{"formula": "hafnium silicate (HfSiO4)", "sg": "I4_1/amd, #141", "case": "Au replacing Si, 1-in-6 replacement", "xc": "r²SCAN", "total spin moment per cell [μB]": 1, "largest on-site spin moment [μB]": 0.291}
{"formula": "TiTaCr4", "sg": "F-43m", "case": "Nb substituting for Ti, 1 in 4", "xc": "PET-MAD-S 1.6 (machine-learned potential)", "ΔE_sub [eV]": 0.2}